First-principles data

formula	space group	theory	result	experiment
BaCd2As2	I4/mmm	r2SCAN+rVV10	density 6.52 g/cm3; decomposition energy (negative if stable) 54 meV atom⁻¹; atomisation energy per atom 2.95 eV per atom	-
LaO(OH)	P21	r2SCAN+D4	density 5.43 g/cm3; decomposition energy (negative if stable) -28 meV atom⁻¹	LaO(OH) (monoclinic, P21/m): density 5360 kg/m³, or 5.36 g/cm³
VBO3	Pnma	DFT (PBE)	density 3.88 g/cm3; decomposition energy (negative if stable) 47 meV atom⁻¹; atomisation energy per atom 6.48 eV per atom; total DOS at the Fermi energy 0.17 per eV per atom	-
BaZnSe2	P3121	r2SCAN meta-GGA	density 4.89 g/cm3; decomposition energy (negative if stable) 67 meV atom⁻¹; atomisation energy per atom 3.70 eV per atom	-
bismoclite (BiOCl)	-	r2SCAN meta-GGA	density 7.53 g/cm3; atomisation energy per atom 3.56 eV per atom	density 7.717 g/cm³ (tetragonal, E0_1 type)
ilmenite MgSnO3	-	r2SCAN+rVV10	density 5.67 g/cm3; decomposition energy (negative if stable) 5 meV atom⁻¹; atomisation energy per atom 5.14 eV per atom	-
K3MnO3	P21/c	r2SCAN+U	density 2.89 g/cm3	-
LuHfRh2	Fm-3m	DFT (PBE)	density 12.74 g/cm3; decomposition energy (negative if stable) 38 meV atom⁻¹; atomisation energy per atom 6.37 eV per atom; total DOS at the Fermi energy 0.82 per eV per atom	-
spinel CoFe2O4	-	r2SCAN+U	density 5.16 g/cm3	density 5.29 g/cm³ (spinel, X-ray density)
YPtSn	F-43m	DFT (PBE)	density 9.07 g/cm3; decomposition energy (negative if stable) 64 meV atom⁻¹; atomisation energy per atom 5.33 eV per atom; total DOS at the Fermi energy 1.10 per eV per atom	-
AcOBr	P4/nmm	vdW-DF3-opt2	density 7.81 g/cm3; decomposition energy (negative if stable) -202 meV atom⁻¹	density 7.89 g/cm³ (PbFCl type, X-ray density from lattice constants, X-ray diffraction)
V3CO3	Pm-3m	DFT (PBE)	density 5.34 g/cm3; decomposition energy (negative if stable) 143 meV atom⁻¹; atomisation energy per atom 6.40 eV per atom; total DOS at the Fermi energy 0.78 per eV per atom	-
U4Ru7Sb6	Im-3m	DFT (PBE)	density 11.89 g/cm3; decomposition energy (negative if stable) 24 meV atom⁻¹; atomisation energy per atom 5.50 eV per atom; total DOS at the Fermi energy 0.83 per eV per atom	-
LiTcO4	Fd-3m	r2SCAN meta-GGA	density 3.49 g/cm3; decomposition energy (negative if stable) 51 meV atom⁻¹; atomisation energy per atom 4.94 eV per atom	-
Na5AgPdF8	Immm	r2SCAN meta-GGA	density 4.02 g/cm3; decomposition energy (negative if stable) 51 meV atom⁻¹; atomisation energy per atom 3.67 eV per atom	-
CrVF5	C2/c	r2SCAN+rVV10	density 3.71 g/cm3; decomposition energy (negative if stable) 55 meV atom⁻¹; atomisation energy per atom 4.92 eV per atom	-
TiNbMn2Ga	I4mm	r2SCAN meta-GGA	density 7.35 g/cm3; decomposition energy (negative if stable) 120 meV atom⁻¹; atomisation energy per atom 4.25 eV per atom; total DOS at the Fermi energy 0.38 per eV per atom	-
UO2F2	R-3m	r2SCAN meta-GGA	density 6.15 g/cm3; decomposition energy (negative if stable) -109 meV atom⁻¹; atomisation energy per atom 6.05 eV per atom	density 6.37 g/cm³ (computed from X-ray data)
KMn3O6	P21/m	r2SCAN meta-GGA	density 3.47 g/cm3; decomposition energy (negative if stable) 76 meV atom⁻¹; atomisation energy per atom 4.77 eV per atom	-
Sr2RhNbO6	P21/m	r2SCAN meta-GGA	density 6.18 g/cm3; decomposition energy (negative if stable) 26 meV atom⁻¹; atomisation energy per atom 5.91 eV per atom	-
Na3Sc3Zr2Se10	Cm	r2SCAN+rVV10	density 4.27 g/cm3; decomposition energy (negative if stable) 38 meV atom⁻¹; atomisation energy per atom 4.77 eV per atom	-
La2Fe2Si2C	C2/m	r2SCAN meta-GGA	density 5.92 g/cm3; decomposition energy (negative if stable) -18 meV atom⁻¹; atomisation energy per atom 5.39 eV per atom; total DOS at the Fermi energy 0.23 per eV per atom	-
Hf3Zr5Si8O32	P2	r2SCAN meta-GGA	density 5.49 g/cm3; decomposition energy (negative if stable) 0 meV atom⁻¹; atomisation energy per atom 7.09 eV per atom	-
CaHfNi4Si4	P4/mmm	r2SCAN meta-GGA	density 6.62 g/cm3; decomposition energy (negative if stable) 15 meV atom⁻¹; atomisation energy per atom 5.27 eV per atom; total DOS at the Fermi energy 0.51 per eV per atom	-
Mn2SeS	I-42d	r2SCAN+rVV10	density 4.05 g/cm3; decomposition energy (negative if stable) 14 meV atom⁻¹; atomisation energy per atom 4.18 eV per atom	-
β-Cu2HgI4	-	r2SCAN meta-GGA	density 5.93 g/cm3; decomposition energy (negative if stable) -5 meV atom⁻¹; atomisation energy per atom 2.17 eV per atom	density 6.009 g/cm³
RbRuBr6	R-3m	r2SCAN+rVV10	density 4.49 g/cm3; atomisation energy per atom 2.77 eV per atom	-
CsCd4Sb3	P4/mmm	r2SCAN+rVV10	density 6.20 g/cm3; decomposition energy (negative if stable) 2 meV atom⁻¹; atomisation energy per atom 2.09 eV per atom	-
U4BeSi3	Pm	r2SCAN meta-GGA	density 11.84 g/cm3; atomisation energy per atom 5.23 eV per atom; total DOS at the Fermi energy 0.93 per eV per atom	-
Tl3Fe2Cl9	P-3m1	r2SCAN+U+rVV10	density 5.04 g/cm3; decomposition energy (negative if stable) -9 meV atom⁻¹	-
Ca2AlSi2	P4/mbm	r2SCAN meta-GGA	density 2.52 g/cm3; atomisation energy per atom 3.87 eV per atom; total DOS at the Fermi energy 0.418 per eV per atom	-
Li2TiTeO6	R3	r2SCAN meta-GGA	density 4.81 g/cm3; decomposition energy (negative if stable) 8 meV atom⁻¹; atomisation energy per atom 4.90 eV per atom	-